The (100) surface of In5P4As [No. 119] (thickness t = 4.2 Å) was studied in r2SCAN meta-GGA, where its CBM depth below vacuum equals 3.49 eV. Within PBE+D4, the (10-10) surface of wurtzite BP [No. 186] (thickness t = 11.0 Å) is found to have a valence band maximum below the vacuum level of 5.11 eV. Within DFT (PBEsol), neutral Al on the Nb site (Al_Nb) in AlNbO4 [No. 119] (30-site supercell, all Δμ = 0 relative to the elemental phases) is found to have an E_f of 3.74 eV. The (010) surface of HfZr2TiN2 [No. 38] (thickness t = 11.5 Å) was studied in PET-OMAD-S (machine-learned potential), where its surface energy γ equals 2.12 J m⁻².